{"formula": "Ca2YBiO6", "sg": "R3, #146", "case": "electron carriers", "xc": "r²SCAN with spin–orbit coupling", "900 K Seebeck coefficient when doped to 1e+18 carriers per cubic centimeter [μV K⁻¹]": -714, "900 K Seebeck coefficient when doped to 1e+19 carriers per cubic centimeter [μV K⁻¹]": -516, "900 K Seebeck coefficient when doped to 1e+20 carriers per cubic centimeter [μV K⁻¹]": -324, "900 K Seebeck coefficient when doped to 1e+21 carriers per cubic centimeter [μV K⁻¹]": -153}